DFT results

r2SCAN meta-GGA run on TaLi3Se2Te2 in Cmm2 finished: longest distance from Li to its first shell of neighbours = 3.291 Å
DFT (PBEsol) run on BeCaSSe in P3m1 finished: lowest optical phonon at the zone centre (negative if imaginary) = 52.15 cm⁻¹
PBEsol+SOC run on PdPtNd2P2 in P-6m2, keeping the La2PtPdP2 lattice finished: net moment = 1.08 μB per atom
r2SCAN meta-GGA run on CdBaOPo in P63mc finished: lowest optical phonon at the zone centre (negative if imaginary) = 29.81 cm⁻¹
DD-PBE0 run on TiGa2MgO6 in R3 finished: theoretical band gap = 5.69 eV
OFR2 run on OsMn2Si in Pmmm, (100) plane strained biaxially by +2.4%, remaining dimensions unchanged (remark: doubtful) finished: net moment = 0.50 μB per atom
r2SCAN meta-GGA run on PdNb in Pmma (remark: without LO-TO splitting) finished: top optical phonon = 213 cm⁻¹
HSE06 hybrid DFT run on SnAlV2Ta2 in C2/m finished: theoretical band gap = 0.00 eV